Computed values

compound	symmetry	system	theory	remark	result
Sc3SiSe	-	(100) film, about 15 Å thick (on the ordered crystal's own axes), with Ga for the outermost Sc	DFT-PBEsol	-	density of states within about 0.2 eV of the Fermi energy 0.777 states/eV per atom
Zr2PtGe2 (1 0 0)	P4/mbm	13.1 Å thick	optB88-vdW	-	density of states within about 0.2 eV of the Fermi energy 0.566 states/eV per atom
Au3Ag3Al2 (10-10)	P-62m	6.3 Å thick	DFT (LDA)	-	density of states within about 0.2 eV of the Fermi energy 0.300 states/eV per atom
Hf2ZrCoCu2Al3 (1 1 0)	Amm2	5.6 Å thick	hybrid DFT (HSE06)	-	density of states within about 0.2 eV of the Fermi energy 0.477 states/eV per atom
MnPd4Cu4 (1 1 0)	I4/mmm	11.1 Å thick	DFT (LDA)	-	density of states within about 0.2 eV of the Fermi energy 0.474 states/eV per atom; spin polarization P close to the Fermi level 4.82 %; maximum atom-resolved spin moment 3.492 μB
PrTlTe2	R-3m	-	DFT-PBEsol	-	density of states within about 0.2 eV of the Fermi energy 1.727 states/eV per atom; mean Fermi speed 0.461 10⁵ m/s; spin polarization P close to the Fermi level 99.17 %; maximum atom-resolved spin moment 2.080 μB
HfTaNiSi2	C2/m	(010) surface, 7.6 Å film	DFT (LDA)	-	density of states within about 0.2 eV of the Fermi energy 0.652 states/eV per atom
La2PdCuO6	-	film with its surfaces parallel to the (11-20) planes, ~8 Å thick, outermost O replaced by Se	DFT-PBEsol	-	density of states within about 0.2 eV of the Fermi energy 0.432 states/eV per atom
TaNb2W2Mo (0 1 0)	Amm2	9.0 Å thick	SCAN+rVV10	-	density of states within about 0.2 eV of the Fermi energy 0.834 states/eV per atom
CaAg2GaS4 (1 0 0)	I-42m	16.9 Å thick	HISS	-	density of states within about 0.2 eV of the Fermi energy 0.255 states/eV per atom
PtSi2	Pnnm	-	DFT-PBEsol	-	density of states within about 0.2 eV of the Fermi energy 0.326 states/eV per atom
CaAu2Al	Pnma	(100) surface, 3.7 Å film	DFT (LDA)	doubtful	density of states within about 0.2 eV of the Fermi energy 0.580 states/eV per atom
RuB	P63/mmc	(10-10) surface, 9.8 Å film	r2SCAN+SOC	-	density of states within about 0.2 eV of the Fermi energy 0.359 states/eV per atom
C14 Be2Re (10-10)	-	11.3 Å thick	TASK	-	density of states within about 0.2 eV of the Fermi energy 0.375 states/eV per atom
V2WCr3 (1 0 0)	Cmmm	6.2 Å thick	HSEsol	-	density of states within about 0.2 eV of the Fermi energy 0.902 states/eV per atom
MoRu4Co	P-6m2	(11-20) surface, 6.7 Å film	DFT (r2SCAN)	-	density of states within about 0.2 eV of the Fermi energy 1.041 states/eV per atom; spin polarization P close to the Fermi level 6.32 %; maximum atom-resolved spin moment 2.144 μB